{"compound": "monoclinic GeSiCSn", "space_group": "Cm, no. 8", "system": "+0.75% equibiaxial strain in (001)", "method": "LDA", "density of states within about 0.2 eV of the Fermi level [states/eV per atom]": 0.276}
{"compound": "tetragonal Hf2Si2PI", "space_group": "P4mm, no. 99", "system": "under uniaxial strain of -1% in the [001] direction", "method": "PBEsol", "remark": "doubtful", "density of states within about 0.2 eV of the Fermi level [states/eV per atom]": 0.194}
{"compound": "C15 LaNi2", "space_group": "Fd-3m", "system": "-4.5% biaxial strain in the (001) plane", "method": "WC", "density of states within about 0.2 eV of the Fermi level [states/eV per atom]": 0.568}
{"compound": "HfTiN2", "space_group": "P-6m2", "system": "-1% biaxial strain in the (10-10) plane", "method": "PBE", "density of states within about 0.2 eV of the Fermi level [states/eV per atom]": 0.601, "spin polarisation near the Fermi level [%]": 15.11, "largest spin moment on one atom [μB]": 0.450}
{"compound": "trigonal Mo3LiSe6", "space_group": "P-3m1, no. 164", "method": "GFN1-xTB (tight binding)", "remark": "doubtful: it relaxed to a cell whose proportions differ from the given one's by over 8%", "density of states within about 0.2 eV of the Fermi level [states/eV per atom]": 0.696, "shear modulus (Hill average) [GPa]": 24.55, "Young's modulus (Hill average) [GPa]": 63.72, "elastic constant C11 [GPa]": 87.23, "elastic constant C12 [GPa]": 24.02, "elastic constant C13 [GPa]": 37.89}
{"compound": "orthorhombic NbZrSiGe", "space_group": "Pmm2, no. 25", "method": "TPSS", "density of states within about 0.2 eV of the Fermi level [states/eV per atom]": 0.475}
{"compound": "monoclinic Al5Zn2", "space_group": "C2/m, no. 12", "method": "r²SCAN", "density of states within about 0.2 eV of the Fermi level [states/eV per atom]": 0.347}
{"compound": "rhombohedral TiWCSi", "space_group": "R3m, no. 160", "method": "PBE", "density of states within about 0.2 eV of the Fermi level [states/eV per atom]": 0.744, "mean Fermi velocity [10⁵ m/s]": 3.817}